First-principles data

SrZnSi (I4₁md)
functional: r2SCAN
volume: 23.6 Å^3/atom

ordered Sn₀.₅Si₀.₅O₂ (I4₁/a)
functional: MACE-MPA-0+D3(BJ) (machine-learned potential)
volume: 9.9 Å^3/atom

BaCu₂B₂ (I4/mmm)
functional: MACE-MPA-0 (machine-learned potential)
volume: 16.6 Å^3/atom

Ta2In (I4/mmm)
functional: PET-OMat-S (machine-learned potential)
volume: 19.3 Å^3/atom

ordered AgTe₀.₂₅S₁.₇₅ (P1)
functional: r2SCAN
volume: 22.7 Å^3/atom

Hf₂ZrS₂Se₄ (C2/m), (001) plane strained biaxially by -2%
functional: r²SCAN+D3(BJ)
volume: 23.8 Å^3/atom

Ga3BP4 (Pmm2)
functional: PBEsol
volume: 17.7 Å^3/atom

PbPtO₄ (Cmmm)
functional: PBEsol
volume: 12.5 Å^3/atom

Mg3Hg2O5 (R-3m)
functional: r2SCAN
volume: 11.3 Å^3/atom

InAl3PAs3 (Pmm2), at 4 GPa
functional: r²SCAN+D3(BJ)-ATM
volume: 22.2 Å^3/atom

As₂Te₅ (Fdd2)
functional: PBEsol
volume: 37.1 Å^3/atom

AgAuCuNbTe₄ (P222)
functional: r2SCAN
volume: 30.0 Å^3/atom